First-principles data

Mg2SSe [Pmmn], (010) surface, 21.3 Å film; optB86b-vdW; ionisation energy: 5.11 eV
(001)-oriented GaMoO$_4$F surface [P4/nmm], 8.0 Å film; SCAN+rVV10; ionisation energy: 8.35 eV
Sr$_2$SeBr$_2$ [R$\bar{3}$m], isolated sheet, 1 layer; HSE12; ionisation energy: 7.58 eV
LiTlCl$_4$ [C2/m], isolated sheet, 3 layers; r²SCAN+D4; ionisation energy: 8.40 eV